Simulation summary

Within r2SCAN+U, IrMnNi2O8 [Cmmm, no. 65] is found to have an Im ε_inter at ħω = 0.5 eV of 20, an Im ε_inter at ħω = 0.75 eV of 19, an Im ε_inter at ħω = 1 eV of 14, an Im ε_inter at ħω = 1.25 eV of 13, an Im ε_inter at ħω = 1.5 eV of 12 and an Im ε_inter at ħω = 2 eV of 9.2.